VO [P4/nmm], (001) surface, 17.9 Å film / LDA+SOC / work function: 3.20 eV
Pt3Sn4(001) [#12], 10.8 Å film / HSE / work function: 4.58 eV
VTaCSe2 [P3m1], sheet, 2 layers / MS-PBEl (remark: doubtful) / work function: 4.70 eV
HgCd2(001) [#139], 4.3 Å film / DFT-LDA (remark: doubtful) / work function: 4.47 eV
TiCuSb(001) [#139], 6.7 Å film / WC / work function: 3.80 eV
La3P2S(11-20) [#164], 10.5 Å film / HSE / work function: 2.67 eV
HgTl, slab cut parallel to the (110) plane, about 11 Å thick, with Mg for the outermost Hg / PBEsol+D3(BJ) / work function: 3.76 eV
Nb2BAs [P63/mmc], (11-20) surface, 8.4 Å film / r2SCAN+D3(BJ) / work function: 4.12 eV
Y2Mo2Ge2C(100) [#12], 4.6 Å film / DFT-LDA / work function: 3.87 eV
La2NTe(001) [#129], 9.3 Å film / WC / work function: 1.48 eV
V2Ru3Ge2(11-20) [#160], 10.4 Å film / r2SCAN+SOC / work function: 4.54 eV
Ta2Al3(100) [#43], 4.6 Å film / HSE / work function: 4.53 eV
ScHfNi(001) [#62], 7.6 Å film / GGA-PBEsol / work function: 3.13 eV
ScNiSn, (100) film, about 10 Å thick, with In for the outermost Sn / BEEF-vdW / work function: 4.33 eV
Pt3Sb2(110) [#72], 16.7 Å film / HSE / work function: 4.66 eV
Sc5ZrAu4(101) [#123], 9.8 Å film / HSE / work function: 3.79 eV
Ca2N2S(010) [#15], 5.8 Å film / GGA-PBEsol / work function: 3.09 eV
Nb3Se4(0001) [#176], 8.6 Å film / r²SCAN / work function: 4.32 eV
BaLa2Pt(11-20) [#166], 10.6 Å film / r2SCAN+SOC / work function: 2.63 eV
AlB2 (aluminum diboride) [#191], (10-11)-oriented surface, 14.2 Å film / SCAN+rVV10 / work function: 4.39 eV
Zr6C2N, (101) film, about 10 Å thick ({301} on the underlying tetragonal axes) / WC / work function: 3.22 eV
V3Ag2 [I4/mmm], (110) surface, 6.4 Å film / BEEF-vdW / work function: 4.52 eV
CaAg2In, slab cut parallel to the (10-10) plane, about 8 Å thick (on the ordered crystal's own axes), with Zn for the outermost Ag / GGA-PBEsol / work function: 3.39 eV
Sb3Se4, sheet / BEEF-vdW / work function: 4.74 eV